- Li6SeS2 (Immm): DFT (PBE) volume 16.3 Å³ per atom
- NaMn2SbTe (P4/nmm): r2SCAN+rVV10 calculated band gap 0.89 eV
- Rb2PbO3 (Cmc21): HSE06 hybrid DFT calculated band gap 2.80 eV
- FeClF2 (P4/mmm): r2SCAN+U calculated least direct gap 2.39 eV
- SrZn(CO3)2 (R-3): r2SCAN meta-GGA volume 11.6 Å³ per atom
- β-LiAsSe2: r2SCAN+rVV10 density 4.54 g/cm³, energy above competing phases -22 meV/atom, cohesive energy 3.16 eV/atom
- Tm2Au5 (C2/m): DFT (PBE) volume 20.1 Å³ per atom
- Cr2BeB2 (P4/mbm): r2SCAN meta-GGA energy of formation -0.36 eV per atom